Simulation summary

Calculations on an ordered alloy formed by replacing 1 out of every 8 Al atoms with B in aluminium nitride (AlN) (P63mc) (wurtzite phase, neutral Al7BN8 cell with P3m1 symmetry, under uniaxial tensile stress in the [0001] direction) with RPBE (remark: not checked against measurements; the structure may change to another form before the highest stress; earlier instabilities weren't tested; the guest probably rearranges at a first, lower peak) yield an ideal tensile strength (a later, higher peak of the true stress) of 28.4 GPa.

With RPBE, we obtain for cubic ruthenium monosilicide (RuSi) (Pm-3m) (tensile loading in the [221] direction, uniaxial stress state) (remark: the same calculation in r2SCAN missed its lab check; in r2SCAN an instability sets in before the peak) a theoretical tensile strength, taken at the first true-stress peak of 19.5 GPa.